First-principles data

- gaseous Co(allyl)(CO)3: PBE0-D3(BJ) r_min(Co–C), centre to ligand 1.755 Å, longest Co-C bond length, centre to ligand 2.070 Å, intrinsic atomic orbital charge on the central Co 0.68 e, Bader partial charge on the Co centre 0.58 e
- gaseous CoCp(CNMe)⁺, quartet, cation of: (cyclopentadienyl)(methyl isocyanide)cobalt: ωB97X-D3(BJ) shortest Co–C bond length (central atom to ligand) 2.005 Å, longest centre–ligand distance r_max(Co–C) 2.250 Å, carbon–cobalt–cyclopentadienyl angle 144 °
- gaseous Co(CO)(NO)(CNMe), name: carbonyl(methyl isocyanide)(nitrosyl)cobalt: ωB97X-D3(BJ) shortest Co–C bond length (central atom to ligand) 1.818 Å, longest centre–ligand distance r_max(Co–C) 1.914 Å, r(Co-N) (center to ligand) 1.713 Å, angle C-Co-C 109 °, smallest angle between Co–C and Co–N bonds at the same Co atom 121 °, largest C–Co–N bond angle 123 °
- gaseous Co(MeCp)H, name: hydrido(methylcyclopentadienyl)cobalt: ωB97X-D3(BJ) shortest Co–C bond length (central atom to ligand) 2.184 Å, longest centre–ligand distance r_max(Co–C) 2.300 Å, r(Co-H) (center to ligand) 1.576 Å, H-Co-MeCp angle 147 degrees
- gaseous Co(allyl)(CO)3⁻, doublet, rearranged, anion of: (allyl)tricarbonylcobalt: ωB97X-D3(BJ) shortest d(Co–C) 1.788 Å
- gaseous CoCp(C2H4)2, name: (cyclopentadienyl)bis(ethylene)cobalt: ωB97X-D3(BJ) shortest Co–C bond length (central atom to ligand) 2.014 Å, longest centre–ligand distance r_max(Co–C) 2.110 Å, C2H4-Co-C2H4 angle 99 degrees, C2H4-Co-Cp angle 131 degrees